cubic boron nitride, complex of a C atom occupying a N lattice site and a Be atom occupying a B lattice site, charge -1, spin 1/2, about C3v symmetry, nucleus: B with 4 N at 1.53 to 1.58 Å, 4.08 Å from the atom with the most spin, mean of 3 alike | hybrid DFT (HSE06) (remark: in a test radical the isotropic part was over 25% off the all-electron value) | A(¹¹B) principal value (smallest in magnitude) 2.60 MHz | principal ¹¹B hyperfine coupling constant with the second-largest absolute value 2.80 MHz | largest-magnitude principal value of the ¹¹B hyperfine tensor 5.55 MHz | part of the ¹¹B hyperfine constant a_iso due to core-electron spin polarization -0.57 MHz